formula & space group & case & method & remark & result \\
\hline
orthorhombic TiMoSi$_2$ & Pmm2 & - & DFT-PBEsol & - & density of states within about 0.2 eV of the Fermi level 0.451 states/eV per atom; mean Fermi velocity 5.250 10⁵ m/s \\
WSi2 & P6/mmm & - & DFT-PBEsol & - & density of states within about 0.2 eV of the Fermi level 0.420 states/eV per atom; energy relative to the MoSi2 type structure 690.8 meV/atom \\
cubic Ti$_3$InN$_4$ & Pm-3m & - & AM05 & - & density of states within about 0.2 eV of the Fermi level 0.442 states/eV per atom \\
rhombohedral YAuO$_3$ & R32 & in the unit cell of YInO$_3$ & DFT-PBE & - & density of states within about 0.2 eV of the Fermi level 0.911 states/eV per atom \\
tetragonal Ti$_2$PdZn & P4/mmm & - & vdW-DF & - & density of states within about 0.2 eV of the Fermi level 1.059 states/eV per atom; mean Fermi velocity 2.578 10⁵ m/s \\
Fe3Co2Mn & P-3m1 & - & DFT-PBEsol & - & density of states within about 0.2 eV of the Fermi level 0.947 states/eV per atom; spin polarisation near the Fermi level 37.26 %; largest spin moment on one atom 2.627 μB \\
monoclinic Fe$_3$CoPt$_4$ & C2/m & -0.5% uniaxial strain parallel to [001] & DFT-PBE & - & density of states within about 0.2 eV of the Fermi level 0.645 states/eV per atom; spin polarisation near the Fermi level -40.16 %; largest spin moment on one atom 3.020 μB; energy relative to the unstrained cell 0.315 meV/atom; uniaxial stress, positive in tension -1.331 GPa \\
rhombohedral TiTaCSi & R3m & - & RPBE & - & density of states within about 0.2 eV of the Fermi level 0.585 states/eV per atom; mean Fermi velocity 4.383 10⁵ m/s \\
HfTe2 & P-3m1 & +2.4% uniaxial strain along [0001] & LDA (VWN) & - & density of states within about 0.2 eV of the Fermi level 0.314 states/eV per atom; mean Fermi velocity 5.229 10⁵ m/s \\
rhombohedral TaW$_2$N$_3$ & R32 & (0001) plane strained biaxially by +3% & DFT (r2SCAN) & - & density of states within about 0.2 eV of the Fermi level 0.471 states/eV per atom; energy relative to the unstrained cell 37.13 meV/atom; mean in-plane stress, positive in tension 18.30 GPa \\
monoclinic IrAl$_5$ & C2/m & - & LDA (VWN) & - & density of states within about 0.2 eV of the Fermi level 0.334 states/eV per atom \\
tetragonal ZrWN$_2$ & P4/mmm & - & WC & - & density of states within about 0.2 eV of the Fermi level 0.532 states/eV per atom; mean Fermi velocity 5.991 10⁵ m/s \\
C54 TiSi2 & Fddd & +2% uniaxial strain along [010] & DFT-PBE & - & density of states within about 0.2 eV of the Fermi level 0.369 states/eV per atom \\
trigonal Pb$_3$C$_2$Ge & P3m1 & - & PW91 & - & density of states within about 0.2 eV of the Fermi level 0.218 states/eV per atom \\
CuInOS & Pmm2 & - & DFT (r2SCAN) & - & density of states within about 0.2 eV of the Fermi level 0.144 states/eV per atom \\
cubic MgHgF$_3$ & Pm-3m & - & DFT (r2SCAN) & - & density of states within about 0.2 eV of the Fermi level 0.426 states/eV per atom \\
rock salt CdTe & - & - & RPBE & - & density of states within about 0.2 eV of the Fermi level 0.418 states/eV per atom; mean Fermi velocity 4.859 10⁵ m/s \\
hexagonal Mn$_3$Ni$_3$AsP$_2$ & P-6 & - & DFT-PBE & - & density of states within about 0.2 eV of the Fermi level 0.649 states/eV per atom; spin polarisation near the Fermi level -51.77 %; largest spin moment on one atom 2.385 μB \\
orthorhombic TiVSi$_4$ & Amm2 & - & MS2 & - & density of states within about 0.2 eV of the Fermi level 0.457 states/eV per atom \\
K3Ag3P2 & Pmmm & - & DFT-PBEsol & - & density of states within about 0.2 eV of the Fermi level 0.498 states/eV per atom \\
HfZr2TaMo2 & Imm2 & -1.5% biaxial strain in the (001) plane & DFT-PBEsol & - & density of states within about 0.2 eV of the Fermi level 1.039 states/eV per atom; energy relative to the unstrained cell 5.337 meV/atom; mean in-plane stress, positive in tension -3.059 GPa \\
orthorhombic Pb$_2$GeSi & C222 & - & DFT (r2SCAN) & - & density of states within about 0.2 eV of the Fermi level 0.461 states/eV per atom; mean Fermi velocity 10.84 10⁵ m/s \\
FePt2Ni & P4/mmm & +2% uniaxial strain along [001] & DFT-PBEsol & doubtful & density of states within about 0.2 eV of the Fermi level 0.877 states/eV per atom \\
HfCrN2 & P-3m1 & - & DFT (r2SCAN) & - & density of states within about 0.2 eV of the Fermi level 0.260 states/eV per atom; mean Fermi velocity 5.048 10⁵ m/s; spin polarisation near the Fermi level 30.23 %; largest spin moment on one atom 2.535 μB \\